Simulation summary

compound, symmetry, functional, result
Ag1 Cu3 I4, "P-43m, No. 215", HSE06, calculated minimum vertical band gap 2.515 eV
zinc-blende Si0.5Ge0.5, "F-43m, No. 216", WC, E_form 0.02 eV/atom